Simulation summary

neutral Sr atom interacting with a neutral Ag atom in vacuum, lowest electronic state found, relative to the separate atoms
functional: scalar-relativistic MP2
remark: not checked against measurements
interaction energy (1.6 Å apart): 15.52 eV
interaction energy (1.8 Å apart): 6.653 eV
interaction energy (2 Å apart): 2.563 eV
interaction energy (2.2 Å apart): 0.526 eV
interaction energy (2.4 Å apart): -0.526 eV
interaction energy (2.6 Å apart): -1.034 eV

amorphous AlN, one Kr atom
functional: transition-state theory on r2SCAN+rVV10
remark: not checked against measurements; a learned potential made the glass; uncertain by an order of magnitude or more; a real film may be far more permeable; in some cells a lower path may be missing, or the gas only turns or shifts at the saddle
log10 of the permeability in mol/(m s Pa) (dilute gas, 25 °C, median over 5 cells): -167.7
log10 of the permeability in mol/(m s Pa) (dilute gas, 200 °C, median over 5 cells): -111.1
log10 of the permeability in mol/(m s Pa) (dilute gas, 400 °C, median over 5 cells): -82.4

diamond cubic Si (Fd-3m), interstitial vanadium (V, which isn't a vacancy), charge 0, spin 5/2, about Td symmetry, nucleus: Si with 4 Si at 2.35 to 2.36 Å, 4.51 Å from the atom with the most spin, mean of 12 alike
functional: DD-PBE0 on HSE06 geometries
remark: the ground state is unsure
net spin on the atom (in its Voronoi cell): 0.013 electrons

[SbCl(OH)3]− in water, seesaw, singlet
functional: ωB97M-V/SMD//B3LYP-D4 with 12 explicit outer waters
total intrinsic atomic orbital charge on the outer waters: -0.33 e